amorphous oxide with a metal composition of In:Ga:Zn = 4:1:1, In atom (neighbours O at 2.07, 2.07, 2.13, 2.16 and 2.42 Å; nearest metal In at 3.31 Å; 2.84 Å from the defect) at interstitial H (charge +1; as a hydroxyl; nearest metals In at 2.7 Å, In at 2.7 Å, In at 2.8 Å, In at 3.0 Å and In at 3.1 Å) / LAK ΔSCF on r2SCAN geometries (remark: not checked against measurements; a learned potential made the glass; the structure isn't a minimum in HSE06; includes a lasting rearrangement of the glass; without the cell's charged background, about 0.2 eV higher per unit of positive charge) / core-level In 3d binding-energy shift (relative to its element's mean in the defect-free film): 0.32 eV
amorphous oxide with a metal composition of In:Ga:Zn = 4:2:3, O atom (bonded to 2 In and 1 Zn; 2.53 Å from the defect) at an O vacancy (charge 0; the missing O was bonded to 1 In and 2 Ga; nearest metals Ga at 1.5 Å, In at 1.7 Å, Ga at 2.9 Å, In at 3.0 Å and Zn at 3.2 Å) / r²SCAN (remark: such values missed their lab check; a learned potential made the glass) / quadrupole coupling C_Q of ¹⁷O: 5.76 MHz / field-gradient asymmetry η: 0.12
cubic Ag [Fm-3m, No. 225], substitutional Zn on the Ag site at the (111) intrinsic stacking fault / r2SCAN (VASP) (remark: this method missed its lab check; no larger than its uncertainty) / change in the fault energy per 1% of sites (estimated for a dilute random solution): -0.2 mJ/m²
gas-phase reaction Zr(CH3)2Cp2 → Zr(CH3)Cp2 + CH3 / a collision-limit estimate on ωB97M-V//PBE0-D3(BJ) with Lindemann falloff (remark: not checked against measurements) / log10 of an upper bound on the rate constant in s⁻¹ (300 °C, in 100 Pa of N2): -5.0
sinoite (Si2N2O), Ti(Si) defect, charge -1, spin 1/2, about C1 symmetry, nucleus: Ti with 1 O at 1.84 Å and 3 N at 1.95 to 1.97 Å, part of the defect and with the most spin / r2SCAN on HSE06 geometries (remark: transition-metal guests' couplings missed their lab check; much of the isotropic part may be the PAW potential's error; the orbital term is left out, and may be large; in a test radical the isotropic part was over 25% off the all-electron value) / isotropic ⁴⁷Ti hyperfine coupling a: 22.9 MHz
free-standing (101) slab of polar orthorhombic (Pca21) HfO2 with 4 cation layers, c as polar axis, F⁻ bound to the positive polar surface and F on O sites of the negative one, areal density 1 per 36 Å² each / HSE06 on r2SCAN+rVV10 geometries (remark: this method missed its lab check; the k-mesh can miss a band edge) / ionisation energy (from the bulk band edge, polarization's positive face): 8.04 eV / ionisation energy (from the bulk band edge, polarization's negative face): 8.75 eV
amorphous Si3N4 with 4.3 NH2 and 4.3 NH per nm², reaction [C2H3O2]* + HfCp(NMe2)3 → NMe2* + [C2H3O2]Hf(C5H5)(NMe2)2 (HfCp(NMe2)3 = (cyclopentadienyl)tris(dimethylamido)hafnium) at a full inhibitor layer of acetic acid (bound by AcOH + NH2* → C2H3O2* + NH3; 4.3 per nm²), 1.16 nm² cell / ωB97M-V//r2SCAN+rVV10 (remark: not checked against measurements; its edge-sharing tetrahedra may be unusually reactive; one patch of a glass that a learned potential made; the slab has a lower form) / reaction energy (from the separated reactants to the adsorbed products): -1.13 eV / reaction energy (from the separated reactants to the separated products): -0.75 eV
Si(100)-p(2×2) (clean, buckled dimers), N atom (bonded to 3 Si of the surface) of reacted NF3 (split into N (on Si) and 3 × F (on Si)), surface concentration Γ = 0.85 nm⁻² / PBEsol ΔSCF on r2SCAN+rVV10 geometries (remark: not checked against measurements; other products may be lower) / core-level N 1s binding-energy shift (relative to N bonded to 3 F in gaseous NF3): -11.67 eV
ZnInGaO4 [R3m], Nb on In's site, ordered model, charge +2, no free-carrier scattering, 1e20 defects/cm³, averaged over directions / r2SCAN + T-matrix and Boltzmann transport (remark: this method missed its lab check on dopants that give free carriers; the defect's scattering is probably a little low; the change in the bonds probably reaches beyond the atoms calculated; the real, disordered material conducts heat much less well) / lattice thermal conductivity at 300 K (with only the defect's force-constant change): 20.1 W/(m K)
amorphous SiO2 with a surface OH density of 4.1 nm⁻², band of the rock of CH3 bonded to C (the 2nd highest in wavenumber of 3 such; 3 modes per cell) at the reacting site before the step O-H* + O-Hf(NEtMe)3* → (O)2Hf(NEtMe)2* + HNEtMe (earlier: Hf(NEtMe)4 binds at O-H and loses NEtMe as HNEtMe), 1.5 nm² per periodic cell / rev-vdW-DF2 (remark: not checked against measurements; one small patch, and a learned potential made the glass) / infrared intensity (per cell, field normal to the surface): 37 km/mol
amorphous oxide with a metal composition of In:Ga:Zn = 1:1:4, Ga atom (bonded to 4 O; 3.64 Å from the defect) at an O vacancy holding two H (charge 0; as two H on metals; the missing O was bonded to 4 Zn; nearest metals Zn at 1.9 Å, Zn at 2.0 Å, Zn at 2.1 Å, Zn at 2.1 Å and Zn at 3.7 Å) / LAK on r2SCAN geometries (remark: such values missed their lab check; a learned potential made the glass; includes a lasting rearrangement of the glass) / quadrupole coupling C_Q of ⁷¹Ga: 22.0 MHz
NH3 adsorbed on Ni(111) / rev-vdW-DF2 (remark: this method missed its lab check) / adsorption energy (negative if bound): -0.98 eV